[phonons alone in PBEsol, at 300 K] Lu3Si3B2H (P-62m): electron mean free path λ (300 K) = 6.3 nm
[phonons alone in PBEsol, at 300 K] GeMoSi (P4/nmm): electron mean free path λ (300 K) = 30.0 nm
[phonons alone in PBEsol, at 300 K] B2OTi2 (R-3m): electron mean free path λ (300 K) = 10.1 nm
[phonons alone in PBEsol, at 300 K] intermetallic La2YbPd2 (Cmmm): electron mean free path λ (300 K) = 4.2 nm
[phonons alone in PBEsol, at 300 K] TiAl3-type Pt3Ta: electron mean free path λ (300 K) = 12.3 nm
[phonons alone in PBEsol, at 300 K] lithium yttrium antimonide (LiYSb2) (P4/nmm): electron mean free path λ (300 K) = 10.9 nm
[phonons alone in PBEsol, at 300 K] NaLi2S (P-3m1): electron mean free path λ (300 K) = 10.3 nm
[phonons alone in r²SCAN, at 300 K] Heusler CuRh2Sn: electron mean free path λ (300 K) = 33.8 nm
[phonons alone in PBEsol, at 300 K] palladium indium phosphide (Pd5InP) (P4/mmm): electron mean free path λ (300 K) = 28.7 nm
[phonons alone in PBEsol, at 300 K] lanthanum nickel zinc silicide (LaNiZnSi2) (I-4m2): electron mean free path λ (300 K) = 10.8 nm
[phonons alone in PBEsol, at 300 K] intermetallic RhIn2 (Fm-3m): electron mean free path λ (300 K) = 12.5 nm
[phonons alone in PBEsol, at 300 K] sodium tantalum nitride (Na2TaN2) (P-3m1): electron mean free path λ (300 K) = 21.5 nm
[phonons alone in PBEsol, at 300 K] intermetallic ZrGa3 (Pm-3m): electron mean free path λ (300 K) = 7.4 nm
[phonons alone in PBEsol, at 300 K] yttrium thorium sulfide (YThS2) (R-3m): electron mean free path λ (300 K) = 9.7 nm
[phonons alone in PBEsol, at 300 K] intermetallic CaMg2Pt2 (P4/mmm): electron mean free path λ (300 K) = 22.1 nm
[phonons alone in PBEsol, at 300 K] gold thorium nitride (AuTh2N2) (I4/mmm): electron mean free path λ (300 K) = 10.5 nm
[phonons alone in PBEsol, at 300 K] Heusler GaRu2V: electron mean free path λ (300 K) = 13.0 nm
[phonons alone in PBEsol, at 300 K] NaY2Po3 (P-3m1): electron mean free path λ (300 K) = 4.9 nm
[phonons alone in PBEsol, at 300 K] inverse perovskite CInTi3: electron mean free path λ (300 K) = 4.2 nm
[phonons alone in PBEsol, at 300 K] AsSiZr (P4/nmm): electron mean free path λ (300 K) = 9.5 nm
[phonons alone in PBEsol, at 300 K] tantalum niobium boride (TaNbB4) (P6/mmm): electron mean free path λ (300 K) = 7.2 nm
[phonons alone in PBEsol, at 300 K] intermetallic LuIn3 (Pm-3m): electron mean free path λ (300 K) = 10.5 nm
[phonons alone in PBEsol, at 300 K] barium osmium phosphide (BaOs2P2) (I4/mmm): electron mean free path λ (300 K) = 8.1 nm
[phonons alone in PBEsol, at 300 K] B2 RhY (Pm-3m): electron mean free path λ (300 K) = 23.5 nm
[phonons alone in PBEsol, at 300 K] CaPdCd2 (Cmcm): electron mean free path λ (300 K) = 10.7 nm
[phonons alone in PBEsol, at 300 K] zeta-Ta4C3 (R-3m): electron mean free path λ (300 K) = 10.0 nm
[phonons alone in PBEsol, at 300 K] Br2PY2 (P-3m1): electron mean free path λ (300 K) = 10.9 nm
[phonons alone in PBEsol, at 300 K] intermetallic LaSnBi (Cmcm): electron mean free path λ (300 K) = 10.6 nm
[phonons alone in PBEsol, at 300 K] intermetallic PtCu (P6_3/mmc): electron mean free path λ (300 K) = 21.8 nm
[phonons alone in PBEsol, at 300 K] lanthanum scandium bismuth telluride (La2ScBi3Te2) (I4/mmm): electron mean free path λ (300 K) = 16.9 nm
[phonons alone in PBEsol, at 300 K] intermetallic LiSr2Pt2 (Immm): electron mean free path λ (300 K) = 17.7 nm
[phonons alone in PBEsol, at 300 K] intermetallic CaPt2Zn3 (P6/mmm): electron mean free path λ (300 K) = 12.6 nm